Simulation summary

Within r2SCAN+U, NaIn2PuBr6 (space group R3, No. 146) is found to have a mean Bader charge (Na) of 0.88 e, a mean Bader charge (In) of 0.76 e, a mean Bader charge (Pu) of 1.95 e and a mean Bader charge (Br) of -0.72 e.